First-principles data

B2GP-PLYP-D3(BJ)//ωB97X-D3(BJ) run on gaseous Ti(OMe)4(OMe2), name: (dimethyl ether)tetramethoxotitanium (remark: not checked against measurements) finished: IP_vert = 9.28 eV, AIE = 8.11 eV, adiabatic electron affinity Eea = 0.16 eV, anion VDE = 0.85 eV
PBE0-D3(BJ)//ωB97X-D3(BJ) run on gaseous Sb(SMe)3, name: tris(methanethiolato)antimony (remark: not checked against measurements) finished: IP_vert = 8.17 eV, AIE = 7.78 eV, adiabatic electron affinity Eea = 0.79 eV, anion VDE = 1.99 eV
r²SCAN-D4//ωB97X-D3(BJ) run on gaseous NbCl4(OiPr), name: tetrachloro(isopropoxo)niobium (remark: not checked against measurements) finished: IP_vert = 9.98 eV, EA (vertical) = 1.49 eV, adiabatic electron affinity Eea = 2.48 eV, anion VDE = 2.65 eV
B2GP-PLYP-D3(BJ)//ωB97X-D3(BJ) run on gaseous Ti(CF3)4, name: tetrakis(trifluoromethyl)titanium (remark: not checked against measurements; spin-contaminated) finished: IP_vert = 11.90 eV
CCSD(T)//ωB97X-D3(BJ) run on gaseous SnF4(C2H4), name: (ethylene)tetrafluorotin (remark: not checked against measurements) finished: IP_vert = 12.07 eV, adiabatic ionization energy (cation is a weakly bound complex of fragments) = 10.38 eV, EA (vertical) = 0.88 eV, adiabatic electron affinity (optimised anion fragmented but still loosely held together) = 2.14 eV, VDE of the anion (dissociated into weakly bound fragments) = 3.84 eV